trigonal Al3Cu4Ni2Mn3 (P-3m1, trigonal)
functional: r²SCAN
net magnetic moment: 1.00 μB per atom

orthorhombic Sn2Mn4La (Cmmm, orthorhombic)
functional: r²SCAN
net magnetic moment: 0.00 μB per atom